First-principles data

compound	symmetry	case	theory	remark	result
CuAu₂Pt₃	-	(100) film, roughly 9 angstroms thick, using the ordered phase's crystallographic axes, outermost gold atoms replaced by silver	DFT (PBEsol)	doubtful	D(E) averaged from about 0.2 eV below to about 0.2 eV above EF 0.644 states/eV per atom
orthorhombic WNb	Cmme	-	WC	-	D(E) averaged from about 0.2 eV below to about 0.2 eV above EF 0.649 states/eV per atom
orthorhombic NiIr₂Si₆	Immm	(1 0 0) surface, 5.9-Å-thick slab	DFT-LDA	-	D(E) averaged from about 0.2 eV below to about 0.2 eV above EF 0.494 states/eV per atom
CsCl-type AuLu	-	(1 1 0) surface, 20.0-Å-thick slab	DFT (PBE)	-	D(E) averaged from about 0.2 eV below to about 0.2 eV above EF 0.574 states/eV per atom
fcc Co	-	(1 1 0) surface, 12.2-Å-thick slab	DFT (PBEsol)	doubtful	D(E) averaged from about 0.2 eV below to about 0.2 eV above EF 2.568 states/eV per atom
orthorhombic NiFeB₂	Pmn2₁	(1 0 0) surface, 6.1-Å-thick slab	DFT (PBE)	doubtful	D(E) averaged from about 0.2 eV below to about 0.2 eV above EF 0.474 states/eV per atom
PtNi2	P21/m	(010) surface, 4.0 Å film	DFT (PBEsol)	-	D(E) averaged from about 0.2 eV below to about 0.2 eV above EF 1.889 states/eV per atom; degree of spin polarisation around EF -80.71 %; largest on-site spin moment 0.910 Bohr magnetons
orthorhombic CoFeB	Fmmm	-	DFT (PBEsol)	doubtful	D(E) averaged from about 0.2 eV below to about 0.2 eV above EF 0.828 states/eV per atom
monoclinic WReS₄	Pm	sheet, 2-layer stack	LDA (VWN)	-	D(E) averaged from about 0.2 eV below to about 0.2 eV above EF 0.457 states/eV per atom
orthorhombic NiCoFe	Imm2	(0 1 0) surface, 8.7-Å-thick slab	PW91	-	D(E) averaged from about 0.2 eV below to about 0.2 eV above EF 1.097 states/eV per atom; degree of spin polarisation around EF -68.61 %; largest on-site spin moment 2.901 Bohr magnetons
TiNbN2	I41/amd	(001) surface, 8.6 Å film	DFT (PBEsol)	-	D(E) averaged from about 0.2 eV below to about 0.2 eV above EF 0.510 states/eV per atom
Cu	-	(0001) film, t ≈ 15 Å, outermost Cu atoms replaced with Pd	DFT (PBEsol)	-	D(E) averaged from about 0.2 eV below to about 0.2 eV above EF 0.384 states/eV per atom